Computed values

(2×1)-reconstructed Si0.5Ge0.5(100) with each dimer atom capped by a single Cl, surface Cl atom (bonded to Si and Ge; 0.8 Å below the adsorbate-free surface's top heavy atom) beside intact adsorbed O2, coverage 0.82 per nm²; r2SCAN+rVV10 (remark: one random arrangement of the alloy; at best metastable, as a reacted form is lower; a bond of the surface opens); bond length Cl-Si: 2.19 Å; bond length Cl-Ge: 2.58 Å
attack by two HF(aq) on the SiN_x model cluster Si(NHSiH3)F2-NHSiH3 with rupture of the Si–N bond, 3 further explicit waters, etchant at 1 mol/L, its parts already together, associative path; ωB97M-V/SMD//B3LYP-D4 (remark: this method missed its lab check; in ωB97M-V/SMD it lies below a neighboring minimum, so is no barrier from that side); Gibbs energy of the second transition state relative to the separated reactants (H transfer, 25 °C): 14.4 kJ/mol; Gibbs energy of the third transition state relative to the separated reactants (H transfer, 25 °C): 9.9 kJ/mol; Gibbs energy of the fourth transition state relative to the separated reactants (Si-O forms, 25 °C): 16.7 kJ/mol
InP, defect pair of a P antisite on the In site and a P antisite on the In site, charge 0, C1 symmetry, local vibrational mode: the 3rd highest of 15 found about its light atoms; RPBE at r2SCAN's lattice (remark: further local modes may be missing); harmonic wavenumber (64-site cell, one k-point): 368 cm-1
α-cristobalite SiO2(101) surface with 4.9 single silanol groups per nm², band of the O-H stretch of OH bonded to Si (the higher in wavenumber of 2 such; one mode per cell) at the reacting site after the step Zn-O-H* + HfCl4 → Zn-O-HfCl3* + HCl (earlier: ZnMe2 binds at O-H and loses Me as CH4, then H2O replaces the grafted group's Me with OH, releasing CH4), 1.6 nm² cell; r2SCAN+rVV10 (remark: such values missed their lab check in r2SCAN+rVV10; the product may have lower forms); harmonic wavenumber: 3828 cm-1; anharmonic wavenumber (Morse estimate): 3643 cm-1; harmonic wavenumber with D in place of H: 2788 cm-1
amorphous InGaO_x (In/Ga = 1/1), O atom (bonded to 1 In and 2 Ga at 1.86 to 2.20 Å), defect-free, quenched sample 6; HSE06 on r2SCAN geometries (remark: such values missed their lab check; a learned potential made the glass); quadrupole coupling C_Q of ¹⁷O: 4.65 MHz
clean monoclinic HfO2(-111) surface, ligand transfer O* + Hacnac → O-H* + acnac* (acnac = 4-iminopent-2-en-2-olate), which hands acnac to a top Hf atom (originally bonded to 6 O), 1.31 nm² cell; r2SCAN+rVV10 (remark: not checked against measurements); adsorption energy before reaction (negative if bound): -2.22 eV; reaction energy (from the separated reactants to the product): -2.29 eV; reaction energy (from the separated reactants to the product, in the surface's lowest form found): -2.60 eV
Pd in place of one Mo atom 4.6 Å below the Mo(100) surface; rev-vdW-DF2; height of Pd above the clean surface's top atoms: -4.62 Å; displacement of Pd from the lattice site: 0.02 Å; distance from Pd to the nearest Mo: 2.77 Å; Bader charge of Pd: -0.82 e; largest displacement of a host atom: 0.08 Å
GaN, defect pair of Ca replacing Ga and Si replacing Ga, charge 0, C1 symmetry, local vibrational mode: the 3rd highest of 9, mainly a stretch of N-Si; RPBE at r2SCAN's lattice (remark: may lie within the host's longitudinal optical band); harmonic wavenumber: 762 cm-1
clean Pt(111), O atom (bonded to C, and to Pt of the surface; accepting an H bond from O) of intact adsorbed acetylacetone (enol), coverage 0.94 per nm²; PBEsol ΔSCF on r2SCAN+rVV10 geometries (remark: its lab check passed, but had no case like this); core-level O 1s binding energy (from the Fermi level, calibrated to one measured line): 530.42 eV
cubic ZrC [Fm-3m], Ge replacing Zr, rich limits set by the pure elements or spontaneous vacancies, ignoring other compounds; PBEsol on r2SCAN geometries (remark: not checked against measurements); solution energy (Zr-rich, Ge from bulk Ge): 5.60 eV; solution energy (C-rich, Ge from bulk Ge): 4.63 eV
polar orthorhombic Hf0.5Zr0.5O2(001) thin film (space group Pca2_1) with silicon-terminated CoSi2(001) top and bottom electrodes shorted together, 8 cation planes thick, ordered alloy, fluorite-type CoSi2 strained to fit the film, abrupt single-domain model, polarization counted from cubic fluorite, with 1/2 O added for each outermost cation at its top interface, polarized away from the top interface; LDA on r2SCAN+rVV10 geometries (remark: the same calculation in HSE06 missed its lab check; the electrode is strained by up to 5.1%); electron barrier (interface that the polarization points away from): 2.12 eV; electron barrier (interface that the polarization points toward): 1.39 eV; hole barrier (interface that the polarization points away from): 1.84 eV; hole barrier (interface that the polarization points toward): 2.57 eV
rutile GeO2 [P4_2/mnm], Ag interstitial, in the lowest form on its migration path; GGA-PBEsol (remark: the supercell may bias an open shell's anisotropy; not checked against measurements); lowest principal value of the elastic dipole (positive if it expands the crystal) (charge +2, Fermi level at the valence band top): 17.3 eV; middle principal value of the elastic dipole (positive if it expands the crystal) (charge +2, Fermi level at the valence band top): 29.7 eV; highest principal value of the elastic dipole (positive if it expands the crystal) (charge +2, Fermi level at the valence band top): 40.7 eV
first transition state in the aqueous cleavage of the Ge-Ge bond of Ge(GeH3)(OH)2-GeH3 (a cluster model of germanium) by water, 6 further explicit waters, in pure water, direct path with no adduct; at this point: Ge-O forms, Ge-Ge breaks and H transfer; ωB97M-V/SMD//B3LYP-D4; Ge-Ge Wiberg bond order (bond to the leaving group): 0.16; intrinsic atomic orbital charge on the central Ge: 1.28 e; intrinsic atomic orbital charge on the leaving Ge: -0.38 e; Ge-O Wiberg bond order (forming bond): 0.69
the reaction Rh(hfac)(CO)2* → Rh(hfac)(CO)* + CO* on Rh(111) precovered with 4.5 C2H5 per nm², 1.57 nm² cell, hfac: hexafluoroacetylacetonate; harmonic transition-state theory on RPBE//rev-vdW-DF2 (remark: may be too fast, as any rise to the separated fragments isn't counted); log10 of the reaction probability per collision from the gas (300 °C, if the layer doesn't block it): -16.3
Ni(PF3)4 on Ni/Si-terminated NiSi(111) in the presence of preadsorbed PF3 (1.9 × 10¹⁴ cm⁻²), 1.54 nm² cell; rev-vdW-DF2; net Bader charge on the adsorbate: -0.10 e; work function change on adsorption: -0.07 eV; highest harmonic wavenumber of the adsorbate: 895 cm-1
MgO, Ni replacing Mg, net spin 2 μB at charge 0 and 1 μB at charge -1; r²SCAN (remark: such energies were too low in their lab check); vertical photoionization energy (electron release from charge -1): 2.14 eV; vertical emission energy if radiative (hole capture at charge -1): 3.55 eV